DFT results

Mn4WSiB2(001) surface (space group I4/mcm, #140) by r²SCAN => surface formation energy 2.08 J/m²
pyrite platinum dinitride(201) surface by r²SCAN (remark: perhaps lowered by a distortion) => surface formation energy 1.98 J/m²
CrV3Zr4As4(010) surface (space group Pm, #6) by r²SCAN => surface formation energy 1.92 J/m²
FeAsTe(001) surface (space group P21212, #18), spin polarisation off by r²SCAN => surface formation energy 1.01 J/m²
Au3Os5W12Ta12(301) surface (space group Im-3, #204) by r²SCAN => surface formation energy 3.07 J/m²
Fe2RhPd (space group I4/mmm), (101) surface by r²SCAN => surface formation energy 2.11 J/m²
V3Cr2GaSn2 (space group I4/m), (101) surface by r²SCAN => surface formation energy 1.43 J/m²
rhombohedral ferric fluoride(10-14) surface (space group R-3c, #167) by r2SCAN+U => surface formation energy 0.82 J/m²
Sn5In3Li3(211) surface (space group P-42m, #111) by r2SCAN+rVV10 => surface formation energy 0.69 J/m²
BaGe2 (space group P-3m1), (11-20) surface by r²SCAN => surface formation energy 0.52 J/m²
Bi2Po2Te(11-20) surface (space group R3m, #160) by r2SCAN+rVV10 => surface formation energy 0.50 J/m²
CrGe2 (space group I4/mcm), (101) surface by r²SCAN => surface formation energy 0.93 J/m²
Cr2In2O7(22-1) surface (space group Cc, #9) by r²SCAN (remark: may be polar) => surface formation energy 1.16 J/m²
germanium(IV) oxide(20-1) surface (space group C2/m, #12) by r²SCAN => surface formation energy 0.34 J/m²
TaAg2SbO6(011) surface (space group Imma, #74) by r²SCAN => surface formation energy 1.04 J/m²
Pd12Co3Ti4Sc(0001) surface (space group R3m, #160) by GGA-PBEsol => surface formation energy 1.77 J/m²
c-boron nitride(331) surface by r²SCAN (remark: may be polar) => surface formation energy 4.00 J/m²
IrNi(0001) surface (space group R-3m, #166) by r²SCAN => surface formation energy 2.24 J/m²
MnFr4Cl6(001) surface (space group I4/mmm, #139), spin polarisation off by r2SCAN+U+rVV10 => surface formation energy 0.14 J/m²
V3KTe3(012) surface (space group P-1, #2) by r2SCAN+rVV10 => surface formation energy 0.33 J/m²
Sb2As2Te3(0001) surface (space group R-3m, #166) by r2SCAN+D4 => surface formation energy 0.22 J/m²
Re2Hf2SrBa3O12(310) surface (space group Pn-3m, #224) by r²SCAN (remark: may be polar) => surface formation energy 1.58 J/m²
In3Pt2Sc3(30-31) surface (space group P-62m, #189) by r²SCAN => surface formation energy 1.37 J/m²
Mn4WNb(0001) surface (space group P63mc, #186) by r²SCAN => surface formation energy 2.72 J/m²